Calculated properties

With PET-MAD-S 1.6 (machine-learned potential), we obtain for ordered TiAuIn₀.₅Ga₁.₅ in Fmmm a G_H of 40.26 GPa, a Young's modulus E in the Hill approximation of 106.5 GPa, an ω_max(Γ) of the simulation cell of 258.1 1/cm, a ΔH_mix relative to TiAuIn₂ (P4/mmm) and TiAuGa₂ (P4/mmm) of 29.00 meV atom⁻¹, an isotropic Poisson ratio (VRH) of 0.323 and a polycrystalline P-wave velocity of 3.911 km s⁻¹.
With GGA-PBEsol, we obtain for La₂ScSnN in P4/mmm a G_H of 43.20 GPa, a Young's modulus E in the Hill approximation of 110.8 GPa, an elastic stiffness coefficient c11 of 154.2 GPa, an elastic stiffness coefficient c12 of 26.31 GPa, an elastic stiffness coefficient c13 of 61.75 GPa and an elastic stiffness coefficient c33 of 161.7 GPa.
With PET-OMat-S (machine-learned potential), we obtain for Ba₂Au₂CoO₂Se₂ in I4/mmm a G_H of 25.50 GPa, a Young's modulus E in the Hill approximation of 67.77 GPa, an elastic stiffness coefficient c11 of 112.6 GPa, an elastic stiffness coefficient c12 of 67.36 GPa, an elastic stiffness coefficient c13 of 53.91 GPa and an elastic stiffness coefficient c33 of 63.00 GPa.
With r²SCAN, we obtain for TiSiN₂O in Cc a G_H of 48.72 GPa, a Young's modulus E in the Hill approximation of 127.7 GPa, an isotropic Poisson ratio (VRH) of 0.310, a polycrystalline P-wave velocity of 7.908 km s⁻¹ and a v_t (polycrystal) of 4.150 km s⁻¹.
Calculations on Au₂AgGa₂ in P-3m1 with PET-OMat-S (machine-learned potential) yield a G_H of 9.17 GPa, a Young's modulus E in the Hill approximation of 26.47 GPa, an elastic stiffness coefficient c11 of 94.99 GPa, an elastic stiffness coefficient c12 of 83.05 GPa, an elastic stiffness coefficient c13 of 65.24 GPa and an elastic stiffness coefficient c33 of 86.13 GPa.
Calculations on Cd₃Al₂Te₆ in R3 with MACE-MPA-0 (machine-learned potential) yield a G_H of 12.07 GPa, a Young's modulus E in the Hill approximation of 30.92 GPa, an elastic stiffness coefficient c11 of 36.93 GPa, an elastic stiffness coefficient c12 of 15.66 GPa, an elastic stiffness coefficient c13 of 13.43 GPa and an elastic stiffness coefficient c33 of 55.65 GPa.
Calculations on ordered Sn₀.₁₂₅Ge₀.₁₂₅Si₀.₇₅ in P-42m with PET-OMAD-S (machine-learned potential) yield a G_H of 41.43 GPa, a Young's modulus E in the Hill approximation of 105.3 GPa, an elastic stiffness coefficient c11 of 116.0 GPa, an elastic stiffness coefficient c12 of 58.26 GPa, an elastic stiffness coefficient c13 of 56.53 GPa and an elastic stiffness coefficient c33 of 115.9 GPa.
With SevenNet-l3i5 (machine-learned potential), we obtain for Cd2Ag3 in Immm a G_H of 10.15 GPa, a Young's modulus E in the Hill approximation of 29.15 GPa, an isotropic Poisson ratio (VRH) of 0.435, a polycrystalline P-wave velocity of 3.059 km s⁻¹, a v_t (polycrystal) of 1.035 km s⁻¹ and a θ_D from elastic constants of 130.9 K.
Calculations on Mg₉InSi₂ in P4/mmm with SevenNet-0 (machine-learned potential) yield a G_H of 9.57 GPa, a Young's modulus E in the Hill approximation of 26.60 GPa, an elastic stiffness coefficient c11 of 54.50 GPa, an elastic stiffness coefficient c12 of 33.24 GPa, an elastic stiffness coefficient c13 of 32.11 GPa and an elastic stiffness coefficient c33 of 56.34 GPa.
With EAM (force field), we obtain for TaPt₂Ni in I-4m2 a G_H of 44.43 GPa, a Young's modulus E in the Hill approximation of 125.1 GPa, an elastic stiffness coefficient c11 of 236.7 GPa, an elastic stiffness coefficient c12 of 220.5 GPa, an elastic stiffness coefficient c13 of 214.4 GPa and an elastic stiffness coefficient c33 of 274.4 GPa.
With PET-OMat-S (machine-learned potential), we obtain for CaZn₂AlSi in Imm2 a G_H of 42.91 GPa, a Young's modulus E in the Hill approximation of 105.2 GPa, an isotropic Poisson ratio (VRH) of 0.226, a polycrystalline P-wave velocity of 5.502 km s⁻¹, a v_t (polycrystal) of 3.272 km s⁻¹ and a θ_D from elastic constants of 406.2 K.
With SevenNet-0 (machine-learned potential), we obtain for Mg2B in P-3m1 a G_H of 24.85 GPa, a Young's modulus E in the Hill approximation of 67.67 GPa, an elastic stiffness coefficient c11 of 176.5 GPa, an elastic stiffness coefficient c12 of 87.93 GPa, an elastic stiffness coefficient c13 of 45.63 GPa and an elastic stiffness coefficient c33 of 87.82 GPa.
Calculations on IrPtGeSi in Pmn2₁ with PET-OMat-S (machine-learned potential) yield a G_H of 81.85 GPa, a Young's modulus E in the Hill approximation of 213.3 GPa, an isotropic Poisson ratio (VRH) of 0.303, a polycrystalline P-wave velocity of 4.723 km s⁻¹, a v_t (polycrystal) of 2.511 km s⁻¹ and a θ_D from elastic constants of 334.3 K.
With PET-MAD-S 1.6 (machine-learned potential), we obtain for AgAl₂AsTe₂ in I-4m2 a G_H of 21.67 GPa, a Young's modulus E in the Hill approximation of 57.05 GPa, an elastic stiffness coefficient c11 of 89.02 GPa, an elastic stiffness coefficient c12 of 23.44 GPa, an elastic stiffness coefficient c13 of 40.94 GPa and an elastic stiffness coefficient c33 of 78.09 GPa.
With PET-OMat-S (machine-learned potential), we obtain for MgGaBi in F-43m a G_H of 9.60 GPa, a Young's modulus E in the Hill approximation of 26.59 GPa, an elastic stiffness coefficient c11 of 69.06 GPa, an elastic stiffness coefficient c12 of 23.33 GPa, an elastic stiffness coefficient c44 of 4.88 GPa and an isotropic Poisson ratio (VRH) of 0.385.
Calculations on LiAgPb₂Br₆ in R3 with MACE-MPA-0 (machine-learned potential) yield a G_H of 5.39 GPa, a Young's modulus E in the Hill approximation of 14.89 GPa, an elastic stiffness coefficient c11 of 29.83 GPa, an elastic stiffness coefficient c12 of 20.02 GPa, an elastic stiffness coefficient c13 of 15.93 GPa and an elastic stiffness coefficient c33 of 25.76 GPa.